Computed values

We ran HSE06 ΔSCF on r2SCAN geometries on a Zn atom (with a share of the trapped electrons; neighbours O at 1.99, 2.03 and 2.13 Å; nearest metal Ga at 2.47 Å; 2.48 Å from the defect) at interstitial H (charge -1; as a hydroxyl; nearest metals Zn at 2.4 Å, Ga at 2.4 Å, Zn at 2.5 Å, Zn at 2.7 Å and Zn at 2.7 Å) in gallium zinc oxide (amorphous, 1 Ga per 5 Zn) (remark: not checked against measurements; a learned potential made the glass; metals trap two of the electrons, and in HSE06 such forms are almost never as stable as charge +1; includes a lasting rearrangement of the glass; without the cell's charged background, about 0.2 eV higher per unit of positive charge) and found that its core-electron binding energy shift ΔCEBE of Zn 2p from the Zn mean in the defect-free film is 0.02 eV.

When a Zn atom (with a share of the trapped electrons; neighbours O at 1.92, 1.98 and 2.34 Å; nearest metal Zn at 2.51 Å; 1.62 Å from the defect) at an O vacancy (charge 0; the missing O was bonded to 2 In and 2 Zn; nearest metals Zn at 1.5 Å, Zn at 1.6 Å, In at 2.3 Å, In at 2.6 Å and Zn at 2.9 Å) in indium zinc oxide (amorphous, 1 In per 2 Zn) is calculated with r2SCAN ΔSCF (remark: not checked against measurements; a learned potential made the glass), the core-electron binding energy shift ΔCEBE of Zn 2p from the Zn mean in the defect-free film is 0.13 eV.